Computed values

Task: estimate the B3LYP result for TiSiO4 [P-6m2] (+1% uniaxial strain along [11-20]).
Answer: calculated band gap 5.66 eV

Task: estimate the DFT (PBEsol) result for NbBiSr2O6 [Pmm2] (external pressure of 8 GPa).
Answer: calculated band gap 0.62 eV

Q: What does RPBE give for Cu3Al [Pmm2]?
A: The calculated band gap is 0.00 eV.

Q: What does HSE06@PBE give for Li2NbBiO6 [R-3]?
A: The calculated band gap is 2.69 eV.